Computed values

formula & system & theory & remark & result \\
\hline
reaction Hf(N(CH3)2)2* + H* → Hf(N(CH3)2)* + HN(CH3)2* on Si-terminated HfSi(210) (axes b < c < a) & - & rev-vdW-DF2 & this method missed its lab check; a lower minimum lies just before the saddle; no saddle was found on the path & maximum energy along the proposed reaction path, relative to the separately adsorbed reactants 1.21 eV \\
neutral Sb atom interacting with a neutral W atom in vacuum & lowest state found, impact parameter b = 0, vs. E$_{cm}$ & scalar-relativistic r²SCAN & not checked against measurements & r$_{min}$ at 300 eV 0.993 angstrom; r$_{min}$ at 1000 eV 0.744 angstrom; r$_{min}$ at 3000 eV 0.549 angstrom \\